Calculated properties

With DD-PBE0 on HSE06 geometries, we obtain for the Ti-H pair (Ti_Hf–H_i) in ferroelectric orthorhombic HfO2 (charge -3, spin 1, about C1 symmetry, nucleus: H with 2 Hf at 1.96 to 1.97 Å and 2 O at 2.15 to 2.17 Å, part of the defect, 2.62 Å from the atom with the most spin) (remark: the electron may be partly the host's own) a ¹H isotropic hyperfine coupling constant of -1.29 MHz, a T(¹H) (A∥ = A_iso + 2T) of 4.28 MHz and a Voronoi spin population of the atom of 0.022 electrons.
Calculations on the etch step (*O)SiF3 + ClF3(g) → *OClF2 + SiF4(g) (ClF3 breaking the last Si-O back bond; once the site has reacted with 2 HF) on α-cristobalite SiO2(101) surface with 4.9 single silanols/nm² (1.63 nm² cell) with r2SCAN+rVV10 (remark: the saddle covers only a later part of the step) yield a Si-F distance at the transition state (a bond that the reaction forms) of 1.72 Å, a O-Cl distance at the transition state (a bond that the reaction forms) of 2.15 Å, a scissile F–Cl bond length in the transition structure of 2.20 Å and a scissile Si–O bond length in the transition structure of 1.97 Å.